Computed values

- CoPt2Ni2Si4, (11-20) film, about 8 Å thick, with Mo for the outermost Co: DFT (PBEsol) mean distance to the nearest neighbour 2.291 Å, height between the outermost atoms 6.065 Å, distance from a replaced site to the nearest atom of the rest of the film 2.423 Å
- Nb2Rh (space group I4/mcm), (101)-oriented surface, thickness t = 10.0 Å: DFT (r2SCAN) mean distance to the nearest neighbour 2.604 Å, distance between the film's outermost nuclei 8.315 Å, shortest distance between two atoms 2.524 Å
- TaRhCuGa (space group F-43m), (110)-oriented surface, thickness t = 8.6 Å: DFT (r2SCAN) mean distance to the nearest neighbour 2.555 Å, distance between the film's outermost nuclei 7.360 Å, shortest distance between two atoms 2.489 Å
- Ti4AgZn (space group P4/mmm), (110)-oriented surface, thickness t = 8.3 Å: DFT (r2SCAN) mean distance to the nearest neighbour 2.728 Å, distance between the film's outermost nuclei 6.617 Å, shortest distance between two atoms 2.687 Å
- AuAg (space group Pmma), (100)-oriented surface, thickness t = 11.9 Å: DFT (r2SCAN) mean distance to the nearest neighbour 2.854 Å, distance between the film's outermost nuclei 9.640 Å, shortest distance between two atoms 2.854 Å
- Ru4FeGa5 (space group P4/mmm), (110)-oriented surface, thickness t = 8.4 Å: DFT (PBEsol) mean distance to the nearest neighbour 2.521 Å, distance between the film's outermost nuclei 6.878 Å, shortest distance between two atoms 2.450 Å
- Pd2Au2AgCu2 (space group C2/m), (001)-oriented surface, thickness t = 17.7 Å: DFT (r2SCAN) mean distance to the nearest neighbour 2.634 Å, distance between the film's outermost nuclei 16.58 Å, shortest distance between two atoms 2.550 Å
- NaCl-type gadolinium monobismuthide, (001)-oriented surface, thickness t = 12.6 Å: DFT (PBEsol) mean distance to the nearest neighbour 3.114 Å, distance between the film's outermost nuclei 9.714 Å, shortest distance between two atoms 3.078 Å
- Ca4IrCu (space group C2/c), (001)-oriented surface, thickness t = 10.6 Å: DFT (r2SCAN) mean distance to the nearest neighbour 2.838 Å, distance between the film's outermost nuclei 9.748 Å, shortest distance between two atoms 2.622 Å
- Li2Cu2TiS4 (space group I-42m), (001)-oriented surface, thickness t = 11.2 Å: DFT (r2SCAN) mean distance to the nearest neighbour 2.277 Å, distance between the film's outermost nuclei 9.763 Å, shortest distance between two atoms 2.208 Å
- Pd2Cu7 (space group P-31m), (11-20)-oriented surface, thickness t = 6.8 Å: DFT (r2SCAN) mean distance to the nearest neighbour 2.475 Å, distance between the film's outermost nuclei 5.638 Å, shortest distance between two atoms 2.437 Å
- MgB2C2 (space group Pnnm), (001)-oriented surface, thickness t = 5.5 Å: hybrid DFT (HSE06) mean distance to the nearest neighbour 1.606 Å, distance between the film's outermost nuclei 4.721 Å, shortest distance between two atoms 1.400 Å
- Ta4AuC2As (space group P-6m2), (11-20)-oriented surface, thickness t = 4.8 Å: DFT (r2SCAN) mean distance to the nearest neighbour 2.246 Å, distance between the film's outermost nuclei 4.037 Å, shortest distance between two atoms 2.062 Å
- Ru2NiCu5 (space group P3m1), (11-20)-oriented surface, thickness t = 6.4 Å: DFT (PBEsol) mean distance to the nearest neighbour 2.434 Å, distance between the film's outermost nuclei 4.931 Å, shortest distance between two atoms 2.377 Å
- Rh2B (space group Pnnm), (001)-oriented surface, thickness t = 9.4 Å: DFT (r2SCAN) mean distance to the nearest neighbour 2.056 Å, distance between the film's outermost nuclei 7.871 Å, shortest distance between two atoms 2.034 Å
- V2Pt3S3Se7 (space group Cm), two-dimensional crystal, 1 ML: r²SCAN+D3(BJ) mean distance to the nearest neighbour 2.408 Å, height between the outermost atoms 3.496 Å, lattice constant a 3.560 Å, lattice constant b 29.71 Å
- HfSn2GeO8 (space group Immm), (001)-oriented surface, thickness t = 10.0 Å: DFT (r2SCAN) mean distance to the nearest neighbour 1.933 Å, distance between the film's outermost nuclei 9.454 Å, shortest distance between two atoms 1.828 Å
- PdIn, slab cut parallel to the (001) plane, roughly 10 Å in thickness, outermost In sites occupied by Sn: DFT (PBEsol) mean distance to the nearest neighbour 2.693 Å, height between the outermost atoms 8.714 Å, distance from a replaced site to the nearest atom of the rest of the film 2.728 Å
- Y2Pd4Sn (space group R-3m), (10-11) surface, 7.7 Å film: DFT (r2SCAN) mean distance to the nearest neighbour 2.697 Å, distance between the film's outermost nuclei 6.042 Å, shortest distance between two atoms 2.617 Å
- WPt3Cu2 (space group P4/mmm), (101) surface, 10.7 Å film: DFT (r2SCAN) mean distance to the nearest neighbour 2.582 Å, distance between the film's outermost nuclei 10.70 Å, shortest distance between two atoms 2.455 Å
- SrYAgSSe2 (space group Cmcm), (110)-oriented surface, thickness t = 11.8 Å: hybrid DFT (HSE06) mean distance to the nearest neighbour 2.651 Å, distance between the film's outermost nuclei 11.64 Å, shortest distance between two atoms 2.518 Å
- Sb2SSeI2 (space group Pm), two-dimensional crystal, 1 ML: rVV10 mean distance to the nearest neighbour 2.848 Å, height between the outermost atoms 4.208 Å, lattice constant a 4.163 Å, lattice constant b 7.199 Å
- La6Ru2Zn (space group C2/m), (010)-oriented surface, thickness t = 10.5 Å: DFT (r2SCAN) mean distance to the nearest neighbour 2.741 Å, distance between the film's outermost nuclei 8.176 Å, shortest distance between two atoms 2.332 Å
- Mg3Pd2In (space group P4/mmm), (110)-oriented surface, thickness t = 6.6 Å: DFT (r2SCAN) mean distance to the nearest neighbour 2.762 Å, distance between the film's outermost nuclei 4.954 Å, shortest distance between two atoms 2.602 Å
- BaSn5Te6 (space group C2/m), (010) surface, 13.6 Å film: DFT (r2SCAN) mean distance to the nearest neighbour 3.021 Å, distance between the film's outermost nuclei 11.90 Å, shortest distance between two atoms 2.908 Å
- Sc3Cu2 (space group P4/mmm), (101)-oriented surface, thickness t = 12.6 Å: DFT (r2SCAN) mean distance to the nearest neighbour 2.765 Å, distance between the film's outermost nuclei 11.73 Å, shortest distance between two atoms 2.618 Å
- SrNi4P2 (space group Cmmm), (110)-oriented surface, thickness t = 14.9 Å: DFT (r2SCAN) mean distance to the nearest neighbour 2.292 Å, distance between the film's outermost nuclei 14.03 Å, shortest distance between two atoms 2.098 Å
- BaPdGe2 (space group R-3m), (11-20) surface, 8.6 Å film: DFT (r2SCAN) mean distance to the nearest neighbour 2.756 Å, distance between the film's outermost nuclei 6.930 Å, shortest distance between two atoms 2.514 Å
- Hf2Co2Zn, (010) film, about 10 Å thick (on the ordered crystal's own axes), with Fe for the outermost Co: DFT (PBEsol) mean distance to the nearest neighbour 2.397 Å, height between the outermost atoms 9.691 Å, distance from a replaced site to the nearest atom of the rest of the film 2.147 Å
- AlGeTe3 (space group Cmc2_1), two-dimensional crystal, number of layers: 2: r²SCAN+rVV10 mean distance to the nearest neighbour 2.658 Å, height between the outermost atoms 18.96 Å, mean spacing of the layers 10.91 Å
- SrAuAg2 (space group R3m), (11-20) surface, 4.7 Å film: DFT (r2SCAN) mean distance to the nearest neighbour 2.888 Å, distance between the film's outermost nuclei 2.461 Å, shortest distance between two atoms 2.778 Å
- NaLi4NBr2 (space group R-3m), (11-20)-oriented surface, thickness t = 9.5 Å: hybrid DFT (HSE06) mean distance to the nearest neighbour 2.225 Å, distance between the film's outermost nuclei 8.277 Å, shortest distance between two atoms 1.840 Å